DFT results

Compound & System & Theory & Remark & Surface segregation energy from a substitutional site in bulk Rh, solute left at its as-cleaved site (negative if bound) [eV] \\
\hline
fcc Rh Σ3(112)[1-10] symmetrical tilt grain boundary with Zn solute & one solute atom per 0.71 nm² & DFT-r2SCAN & not checked against measurements & -0.56 \\